Computed values

Calculations on a Si DB backed by three C atoms near the 4H-SiC(11-20)/SiO2 interface (0.8 Å into the 4H-SiC from interface 1, total charge +1, reaction: Si-H + H on an anion → bare Si + H2) with r2SCAN (remark: one path at one site in one model; the H2 is bound to the site; the same calculation in HSE06 missed its lab check) yield an initial-state energy relative to the neutral DB, H2 gas and a hole at the 4H-SiC valence-band edge of -2.14 eV, an energy of the transition state relative to the neutral dangling bond alone, H2 in the gas phase and a hole at the valence-band edge of 4H-SiC of -1.29 eV and a ΔE_final relative to neutral dangling bond alone, H2 in the gas phase and a hole at the valence band maximum of 4H-SiC of -1.35 eV.